First-principles data

- BaAg2SnS2Se2 in No. 5, +1% (001) biaxial strain: DFT (r2SCAN) lowest zone-center optical phonon frequency (negative if imaginary) 38.75 cm⁻¹
- 1T-silicon ditelluride: optB88-vdW lowest zone-center optical phonon frequency (negative if imaginary) 86.13 cm⁻¹
- Pt6InSi in No. 123: DFT (PBEsol) lowest zone-center optical phonon frequency (negative if imaginary) -29.17 cm⁻¹
- ScPd2AgGa2 in No. 164: DFT (PBEsol) lowest zone-center optical phonon frequency (negative if imaginary) 62.46 cm⁻¹
- ThSeF2 in No. 59, at the lattice parameters of ThSF2: DFT (r2SCAN) lowest zone-center optical phonon frequency (negative if imaginary) 81.05 cm⁻¹
- Sr2CrNbO6 in No. 12, under an applied pressure of 6 GPa: MACE-MPA-0 (machine-learned potential) (remark: not the ground state) lowest zone-center optical phonon frequency (negative if imaginary) 47.38 cm⁻¹
- Cs2LiScCl6 in No. 164, at the lattice parameters of Cs2LiAlCl6: DFT (PBEsol) lowest zone-center optical phonon frequency (negative if imaginary) 40.47 cm⁻¹, relative permittivity ε_r (electronic contribution, averaged over directions) 3.145, static refractive index n(0) averaged over directions 1.773, signed birefringence (n_ε − n_ω) 0.024
- Ag2O3 (disilver trioxide) in No. 43, -3% (100) biaxial strain, out-of-plane dimension fixed: MACE-MPA-0 (machine-learned potential) lowest zone-center optical phonon frequency (negative if imaginary) 76.46 cm⁻¹
- HfCrSi2C4 in No. 156: SevenNet-0 (machine-learned potential) lowest zone-center optical phonon frequency (negative if imaginary) 73.27 cm⁻¹
- CaO2 (calcium peroxide) in No. 71: DFT (r2SCAN) lowest zone-center optical phonon frequency (negative if imaginary) 235.3 cm⁻¹, lattice thermal conductivity (κ_xx + κ_yy + κ_zz)/3 at room temperature 13.84 W/mK, orientation-averaged phonon thermal conductivity at room temperature for isotopically pure material 13.98 W/mK
- Bi3AsS2Se4 in No. 8: MACE-MPA-0+D3(BJ) (machine-learned potential) lowest zone-center optical phonon frequency (negative if imaginary) -25.49 cm⁻¹
- In3AsO4 in P63: hybrid DFT (HSE06) lowest zone-center optical phonon frequency (negative if imaginary) 31.55 cm⁻¹
- Cu4AlGaS6 in No. 8, +1.2% (001) biaxial strain: DFT (PBEsol) lowest zone-center optical phonon frequency (negative if imaginary) 69.16 cm⁻¹
- SnGeO2 in P4/nmm, +2% uniaxial strain along [100]: r2SCAN+rVV10 (remark: doubtful) lowest zone-center optical phonon frequency (negative if imaginary) -92.55 cm⁻¹
- FrRb2TaO4 in No. 121, +2% (001) biaxial strain, out-of-plane dimension fixed: DFT (PBEsol) lowest zone-center optical phonon frequency (negative if imaginary) -31.36 cm⁻¹, relative permittivity ε_r (electronic contribution, averaged over directions) 2.850, static refractive index n(0) averaged over directions 1.688, signed birefringence (n_ε − n_ω) 0.003
- wurtzite silicon carbide, [1-100], [0001] shear strain component = +4.5%: DFT (PBEsol) lowest zone-center optical phonon frequency (negative if imaginary) 252.8 cm⁻¹, lattice thermal conductivity (κ_xx + κ_yy + κ_zz)/3 at room temperature 470.9 W/mK, lattice contribution to the thermal conductivity normal to the c axis at room temperature 495.4 W/mK, c-axis phonon thermal conductivity κ_ph at room temperature 422.0 W/mK, orientation-averaged phonon thermal conductivity at room temperature for isotopically pure material 531.9 W/mK [measured: unstrained SiC (6H, P63mc): thermal conductivity 4.9 W/(cm K) (300 K), thermal conductivity 273 W/(m K) (single crystal, along c, 300 K, semi-insulating); unstrained SiC (hexagonal α, P63mc): thermal conductivity 490 W/(m K) (single crystal, in the basal plane, 298 K)]